{"formula": "bare Cu2O(111)", "case": "reaction AlMe3 → AlMe2* + Me* (dissociative adsorption), 1.24 nm² cell", "xc": "r²SCAN+rVV10", "remark": "the reference surface relaxed to a lower form; the saddle covers only part of the step", "TS bond length of the new Al-O bond [Å]": 3.81, "TS bond length of the new C-Cu bond [Å]": 1.94, "TS bond length of the scissile Al-C bond [Å]": 2.43}
{"formula": "m-ZrO2(-111) surface, adsorbate-free", "case": "reaction AlMe2(OiPr) → AlMe(OiPr)* + Me* (dissociative adsorption), simulation box cross-sectional area: 1.33 nm2", "xc": "r²SCAN+rVV10", "TS bond length of the new Al-O bond [Å]": 1.79, "TS bond length of the new C-Zr bond [Å]": 2.43, "TS bond length of the scissile Al-C bond [Å]": 2.33}